## PtCoOSe (R3m), (11-20) surface, 7.7 Å film
PBEsol results
γ_surf: 0.6 J m⁻²

## Mg3In2SiO8 (Cm)
rSCAN results
m_e*: 0.32 m0

## HfZrN2 (I41/amd)
PET-OMat-S (machine-learned potential) results
bulk modulus B: 244 GPa

## A7 antimony, (0001) surface plane, 11.0 Å film
PBEsol results
workfunction: 4.5 eV
measured: Sb (R-3m): work function 4.7 eV

## tantalum phosphide (I41md), (110) surface plane, 7.0 Å film
PBEsol results
⟨d_NN⟩: 2.443 Å
slab thickness d between the centres of the outermost atoms: 6.124 Å
minimum distance between any two atoms: 2.362 Å

## WMo3Te8 (Pmm2)
rVV10 results
calculated largest energy gap near the Fermi level: 0.711 eV
calculated HOMO-LUMO gap: 0.711 eV

## ilmenite-type LN (R-3), (0001) surface plane, 18.9 Å film
PBE+D2 results
calculated band gap: 4.0 eV
measured: bulk LiNbO3 (trigonal, R3c): band gap 4.2 eV (single crystal)

## Bi2Br3I3 (Cm), sheet, 1 layer
r2SCAN+rVV10 results
remark: doubtful
valence band maximum below the vacuum level: 6.9 eV